As at the S position (As(S)) (site 1 of 2) in MoSeS (#164) (1 of 12 replaced) was studied in PET-OMat-S+D3(BJ) (machine-learned potential), where its substitution energy equals 1.60 eV.

NiAuSn2 (P-3m1) was studied in PET-OMat-S (machine-learned potential), where its average volume per atom equals 20.2 Å³/atom.

A sheet of Al2SeS was studied in DFT (LDA) (remark: doubtful), where its directionally averaged hole effective mass (harmonic mean) equals 2.894 m0.

SnBaS2 (#14) was studied in DFT (r2SCAN), where its formation energy equals -1.51 eV per atom.

When Cr (bcc, Im-3m) is measured, the mean surface energy is 2.32 J/m² (best value, extrapolated to 0 K). an α-Cr(110) slab (10.1 Å slab) was studied in DFT-PBE (remark: doubtful), where its surface formation energy equals 3.24 J m⁻².

Within PBE+D3(BJ), a nanosheet of Pt2HfS6 (#162) (2L) is found to have a directionally averaged hole effective mass (harmonic mean) of 1.014 m0.

The (100) surface of MnP-type ZrTe (Pnma) (11.1 Å film) was studied in optB88-vdW, where its workfunction equals 4.62 eV.

Within HSE06@PBE, a CuPt-ordered In2PAs(11-20) slab (8.5 Å slab) is found to have a computed band gap of 1.65 eV.